First-principles data

With r²SCAN + SOC, we obtain for Ag2CdO4 [I41/a] (remark: The undoped crystal's own electrons and holes change the coefficient by 10 μV/K or more up to 10¹⁹ per cm³ at 900 K, and the second set's often at heavier doping and lower temperature too. Those values, of which some even have their sign reversed, hang on the gap, and on giving electrons and holes the same relaxation time. r2SCAN usually makes a gap too narrow. HSE06 gives these bands a gap of 2.15 eV; The holes are so heavy that they may hop rather than move in bands, which the calculation assumes) a thermoelectric power of the undoped crystal at 600 K of -514 μV/K and a thermoelectric power of the undoped crystal at 900 K of -380 μV/K.